Calculated properties

Fe3SnGe, (10-11) film, about 8 Å thick (on the ordered crystal's own axes), with Co for the outermost Fe by r2SCAN (remark: doubtful) → work function φ 4.74 eV
TiBi2, film with its surfaces parallel to the (101) planes, t ≈ 9 Å, outermost Bi atoms replaced with As by HSE06 → theoretical band-gap energy 0.00 eV
Mg6Ir2Ag (10-10) (space group No. 164), film thickness 7.9 Å by HSE06 (remark: doubtful) → near-Fermi-level density of states (DOS, window half-width ≈ 0.2 eV) 0.315 states/eV per atom
Fe2Pt5Pd5 (space group C2/m) by PBEsol → near-Fermi-level density of states (DOS, window half-width ≈ 0.4 eV) 0.983 states/eV per atom, spin polarization around the Fermi energy -10.15 %, highest spin moment of any atom 3.239 Bohr magnetons
Nb4Cr4CN3 (space group No. 38) by HSE06 → near-Fermi-level density of states (DOS, window half-width ≈ 0.4 eV) 0.269 states/eV per atom
Na2ThF6 (space group P-31m), (11-20) surface, 8.4 Å film by PBEsol → valence band maximum below the vacuum level 7.05 eV
ordered ZnS0.5Se0.25Te0.25 (space group No. 115) by HSE06 → theoretical largest spacing between adjacent energy levels near the Fermi level 2.000 eV, theoretical gap between the highest occupied and lowest unoccupied levels 2.000 eV
Sc2TaNbO8 (space group P2), neutral Nb interstitial, 24-atom cell by HSEsol → theoretical largest spacing between adjacent energy levels near the Fermi level 2.592 eV, theoretical gap between the highest occupied and lowest unoccupied levels 0.860 eV, net spin magnetic moment per cell 1 Bohr magnetons, highest spin moment of any atom 1.149 Bohr magnetons
Ni2Si (space group No. 59), neutral vacancy on the Ni sublattice (12-fold site), Si-rich limit, 36-atom supercell by SOGGA11 (remark: doubtful: it includes the strain energy of another functional's geometry) → formation enthalpy -0.48 eV
Pt4Ni3Ga (100) (space group No. 139), film thickness 9.6 Å by HSE12s → theoretical band-gap energy 0.00 eV
fluorite PaO2, Zr substituting for Pa, 1 out of 8 by PBEsol → lattice constant a 5.357 Å, ⟨d⟩ from the doped site to its 8 NNs 2.273 Å, per-atom volume change ΔV/V0 -1.959 %
Pd2SnPbF12 (space group No. 166) by PBEsol → formation energy -1.65 eV/atom
Ag2HgGeSe3Te (space group No. 8), Cd substituting for Ag, 1 out of 8 by PET-OMat-S (machine-learned potential) → ΔE_sub -0.60 eV
Ti3Ge (space group No. 63) by LDA → lowest zone-center optical phonon frequency (negative if imaginary) 137.1 cm⁻¹
Rb2PoBr6 (space group No. 225), Sb substituting for Po, 1 out of 4 by HSE06 → theoretical largest spacing between adjacent energy levels near the Fermi level 1.442 eV, theoretical gap between the highest occupied and lowest unoccupied levels 0.758 eV, net spin magnetic moment per cell 1 Bohr magnetons, highest spin moment of any atom 0.206 Bohr magnetons
TiNbPdZn (110) (space group No. 99), film thickness 4.0 Å by HSE06 (remark: doubtful: it includes the strain energy of another functional's geometry) → surface energy per unit area 1.79 J/m2